We ran r2SCAN with HSE06 band edges on a N-for-O substitution in inverse spinel Ga₂MgO₄ (Imma, no. 74) (site 8i at 0.24 0.25 0.0) and found that its PL band width W(300 K) for hole capture by the -1 state is 0.66 eV. When an Y self-interstitial in ZnY₂Se₄ (Fd3̄m, no. 227) (in the growth that favours it most) is calculated with r2SCAN+rVV10 with HSE06 band edges (remark: further charges may be stable), the formation energy with the Fermi level at midgap is -0.97 eV. When GaZn₂O₂N (0 1 0) (Cmc2₁, no. 36) (outermost layer GaZn2O2N, subsurface GaZn2O2N) is calculated with DFT-r2SCAN, the occupied surface-state level above the bulk VBM is 0.33 eV and the azimuthally averaged tensile surface stress is -1.3 N/m. When a Pb vacancy in Pb₂B₂O₅ (P1, no. 1) (site 1a at 0.57 0.95 0.86) is calculated with r2SCAN with HSE06 band edges (remark: further charges may be stable), the (1-/2-) charge transition level above the VBM is 1.41 eV and the (1-/2-) charge transition level below the CBM is 2.36 eV. We ran DFT-HSE06 on a defect pair of a S-for-O substitution and Na at an interstitial site in α-quartz SiO₂ (remark: the host may rearrange around Na_i(-1)) and found that its pair binding energy (Fermi energy at the conduction band edge, positive means attraction) is 1.10 eV. When SnNi₄Zr (1 1 0) (F4̄3m, no. 216) (outermost layer half a plane of Ni, subsurface ZrNi₂Sn) is calculated with DFT-r2SCAN, the azimuthally averaged tensile surface stress is 2.2 N/m. When a disordered solid solution of Rh₀.₂₅W₀.₇₅O₂ (P4₂/mnm, no. 136) is calculated with r2SCAN+U, the heat of mixing is -77.0 meV/atom, the Ω (regular solution model) is -1.232 eV per shared site, the net spin moment ms is 0.42 μ_B/atom, the crystal density is 9.55 g/cm3 and the relative volume deviation from Vegard's law is -0.1 %. When a Sn-for-Bi substitution in MgBi₂Se₄ (R3̄m, no. 166) (in the growth that favours it most) is calculated with r2SCAN+rVV10 with HSE06 band edges (remark: further charges may be stable), the formation energy with the Fermi level at midgap is 0.22 eV. When a defect pair of a Ca-for-Zr substitution and a Hf-for-Zr substitution in monoclinic ZrO₂ (P2₁/c, no. 14) is calculated with DFT-r2SCAN, the metastable (1-/2-) charge transition level above the VBM is 0.21 eV. We ran DFT-HSE06 on SnZnMgF₆ (101̄1) (P312, no. 149) (outermost layer F, subsurface F and Mg, from the bulk band edges) and found that its ionisation energy is 7.5 eV. We ran DFT-r2SCAN on a disordered solid solution of Cr₂.₂₅Mo₀.₇₅Ge (Pm3̄n, no. 223) and found that its heat of mixing is 33.0 meV/atom, its Ω (regular solution model) is 0.235 eV per shared site, its net spin moment ms is 0.00 μ_B/atom, its crystal density is 8.11 g/cm3 and its relative volume deviation from Vegard's law is 0.5 %. We ran DFT-HSE06 on β-AlCaF₅ (0 0 1) (outermost layer F, subsurface F and Al, from the bulk band edges) and found that its ionisation energy is 10.2 eV. We ran DFT-r2SCAN on CsNH₂SO₃ (0 0 1) (P2₁/c, no. 14) (outermost layer half a plane of H, subsurface HO, from the bulk band edges) and found that its ionisation energy is 6.2 eV. When a Zn-on-Ca antisite defect in scheelite-type ZnCaF₄ (in the growth that favours it most) is calculated with r2SCAN with HSE06 band edges (remark: further charges may be stable), the formation energy with the Fermi level at midgap is 0.67 eV. When Pr₄Na₂O₂Cl₉ (1 0 0) (P2₁/m, no. 11) (outermost layer 4 Cl, subsurface 2 Na, from the bulk band edges) is calculated with DFT-r2SCAN (remark: 4f levels left out), the electron affinity (EA) is 2.3 eV. When ZrNa₂Ge₂O₇ (0 0 1) (P1̄, no. 2) (outermost layer NaO, subsurface GeO₂, from the bulk band edges) is calculated with DFT-r2SCAN, the ionisation energy is 7.1 eV.